We ran DFT (r2SCAN) on Ag3Au3Sn2 (R3m, #160) and found that its crystallographic density D_x is 12.41 g/cm^3, its mean nearest-neighbour distance is 2.874 Å, its unit-cell parameter a is 4.766 Å, its c is 23.50 Å and its mean radius of the first coordination shell around the gold site is 3.072 Å.
When Zn4AlGaO7 (P63/mmc) is calculated with MACE-MPA-0+D3(BJ) (machine-learned potential), the VRH shear modulus G is 47.09 GPa, the Young's modulus E in the Hill approximation is 128.7 GPa, the elastic stiffness constant C11 is 222.1 GPa, the elastic stiffness constant C12 is 157.2 GPa, the elastic stiffness constant C13 is 102.6 GPa and the elastic stiffness constant C33 is 283.3 GPa.
We ran DFT (r2SCAN) on Pd5Au2Cu (I4/mmm, #139) (uniaxial strain ε = +1.5% along [100]) and found that its c is 7.928 Å, its crystallographic density D_x is 13.42 g/cm^3, its mean nearest-neighbour distance is 2.758 Å, its smallest first-neighbour distance of copper is 2.758 Å, its first-shell Cu bond distance (max.) is 2.799 Å and its average strain perpendicular to the loading direction is -0.548 %.
When Sc3Ni2Hg (P4/mmm, #123) is calculated with DFT (r2SCAN), the density of states within about 0.2 eV of the Fermi energy is 0.685 states/eV per atom.
We ran RPA@r²SCAN on Al2HfVN4 (R3m, #160) (remark: doubtful: it includes the strain energy of another functional's geometry) and found that its E_form is -1.3 eV atom⁻¹.
We ran RPA@r²SCAN on TiPt2Al (Fm-3m) and found that its E_form is -0.9 eV atom⁻¹.
When Mo2FeGaN (P4/mmm, #123) is calculated with DFT (PBEsol), the elastic stiffness constant C13 is 151.5 GPa, the elastic stiffness constant C33 is 412.8 GPa, the elastic stiffness constant C44 is 110.9 GPa, the maximum local spin moment is 1.378 μB, the Voigt-Reuss-Hill Poisson ratio ν_VRH is 0.294 and the polycrystalline P-wave velocity is 6.850 km s⁻¹.
We ran rev-vdW-DF2 on Ga2TeSe (P63mc) (-1.6% biaxial strain in the (0001) plane) and found that its atomic volume is 27 Å^3/atom.
When YAsO4 (I41/amd, #141) is calculated with PBEsol+SOC, the theoretical E_gap is 0.0 eV.
We ran DFT (PBEsol) on ScSbS (P4/nmm, #129) (uniaxial strain ε = +1.5% along [001]) and found that its atomic volume is 21 Å^3/atom.
When ordered Sn0.5Ge0.5Pb5 (P3m1, #156) is calculated with DFT (LDA), the density of states within about 0.4 eV of the Fermi energy is 0.292 states/eV per atom.
When TlTe (I4/mcm, #140) (same cell size and shape as TlSe) is calculated with DFT (r2SCAN), the mean nearest-neighbour distance is 3.017 Å and the Te-site bond length averaged over the 2 nearest neighbours is 2.877 Å.
We ran hybrid DFT (HSE06) on PtNiAl2 (Pm-3m, #221) (remark: doubtful: it includes the strain energy of another functional's geometry) and found that its relative energy E_rel (reference: Fm-3m ordering) is 23.00 meV per atom.
When Y2HfO5 (Cmcm) (+2.4% biaxial strain in the (001) plane) is calculated with DFT (PBEsol), the m_e* is 0.53 m_0.
When Tl2LiAgBr2Cl2 (Pmm2, #25) (same cell size and shape as Cs2LiAgBr2Cl2) is calculated with WC, the theoretical E_g (direct) is 2.719 eV.
When YScAl6 (P4/mmm, #123) is calculated with DFT (r2SCAN), the atomic volume is 18 Å^3/atom.